r²SCAN+rVV10 run on bare Cu(111), reaction [C4H9S]* + Ru(tmm)(CO)3 → [C4H9S]Ru(tmm)(CO)2* + CO (Ru(tmm)(CO)3 = tricarbonyl(trimethylenemethane)ruthenium) at a full inhibitor layer of diethyl sulfide (bound by Et2S → C4H9S* + ½ H2; 2.7 per nm²), 1.48 nm² cell (remark: an unconfirmed saddle) finished: Ru–S distance between the reacting atoms in the transition state = 3.08 angstrom, Ru–C distance between the reacting atoms in the transition state = 2.61 angstrom
r²SCAN+rVV10 run on TiN(100) (clean surface), reaction [C4H3S]* + Ru(tmm)(CO)3 → [C4H3S]Ru(tmm)(CO)2* + CO (Ru(tmm)(CO)3 = tricarbonyl(trimethylenemethane)ruthenium) at a full inhibitor layer of thiophene (bound by thiophene → C4H3S* + ½ H2; 3.9 per nm²), 1.78 nm² periodic slab model finished: Ru–S distance between the reacting atoms in the transition state = 3.17 angstrom, Ru–C distance between the reacting atoms in the transition state = 2.91 angstrom